Simulation summary

clean Ge(111) 2×2 surface with Ge adatoms, neutral Te atom on Ge's site, 1.66 nm² cell by r2SCAN+rVV10 (remark: this method missed its lab check; includes a rearrangement of the surface) => ΔE_seg(6→adatom), negative = favourable -2.44 eV, segregation energy L6 → L1 (under adatom), negative = favourable -2.03 eV, layer-6-to-top-layer threefold-site segregation energy, negative if favourable -2.12 eV, 6th-to-2nd-layer segregation energy, negative when segregation is favoured -1.23 eV, segregation energy from the 6th to the 3rd atomic layer, negative if favorable -0.71 eV